Computed values

HSE12s gives PbAgCe (P6₃mc) a calculated band gap of 0.00 eV.
LDA gives a film with its surfaces parallel to the (001) planes of CdNaRbO₂ (ca. 7 Å thick, in the ordered crystal's own setting, outermost Rb sites occupied by K) an electron affinity (EA) of 2.93 eV.
r²SCAN predicts that Hg₃MgSeTe₃ (R3m) has an E_f of -0.41 eV atom⁻¹.
r²SCAN gives Zr₃Hf₄C₇ (R-3m) an a-axis length of 3.303 Å and a unit-cell edge length c of 56.64 Å.